Calculated properties

compound	case	method	remark	result
N on O's site in amorphous Ga2O3	at an O site originally bonded to Ga at 1.86 Å, Ga at 1.86 Å, Ga at 1.91 Å, Fermi level at the conduction band minimum, against ½N2 and ½O2	r2SCAN	a learned potential made the glass; not checked against measurements, and a related check on crystals missed; one site in one model	energy required to form the defect in charge state -1 3.43 eV
cyclo[CH2CH2CH2CHCHCH] adsorbed on Co(0001)	-	r²SCAN+rVV10//rev-vdW-DF2	the same calculation in rev-vdW-DF2 missed its lab check	formation energy relative to CH4(g) and H2(g) 5.11 eV
cyclic C(CH2CH3)(SiCl)CHCHCHCH adsorbed on Si-terminated CoSi2(111)	-	RPBE//rev-vdW-DF2	the same calculation in rev-vdW-DF2 missed its lab check	formation energy relative to CH4(g), SiH4(g), HCl(g) and H2(g) 7.77 eV
peroxide defect formed by hole self-trapping (charge state +2) in amorphous In-Ga-Zn-O (In:Ga:Zn = 3:1:2)	on atoms within a few Å of an O site at the top of the valence band, originally bonded to Zn at 1.97 Å, Zn at 1.99 Å, In at 2.09 Å, Zn at 2.17 Å, Fermi level at the conduction band minimum, against the perfect film	HISS	a learned potential made the glass; not checked against measurements, and a related check on crystals missed; one site in one model	energy required to form the defect in charge state +2 4.07 eV